Calculated properties

alpha-Sm2S3 [Pnma] / r2SCAN / 1D u_rms(Sm) at 0 K: 0.035 angstrom / 1D u_rms(S) at 0 K: 0.050 angstrom